DFT results

Q: What does vdW-DF-C09 give for wurtzite MgO [P63mc]?
A: The calculated min. direct gap is 3.417 eV.
Experiment gives MgO (NaCl type, Fm-3m) a band gap of 8.0 eV.